{"compound": "AlSiP3", "space_group": "Pnma, #62", "system": "point defect Se_P, Wyckoff position 4c at (0.11, 0.25, 0.09), growth conditions giving the defect its lowest formation energy", "method": "r²SCAN with HSE06 band edges", "formation energy at the VBM for charge state +1 [eV]": 0.10, "formation energy at the VBM for charge state 0 [eV]": 0.96, "formation energy at the VBM for charge state -1 [eV]": 2.19}
{"compound": "(001) BaPdSb2 surface", "space_group": "Cmcm, #63", "system": "terminated by BaPdSb2 over BaPdSb2", "method": "r²SCAN+rVV10", "surface energy per unit area [J/m²]": 0.74}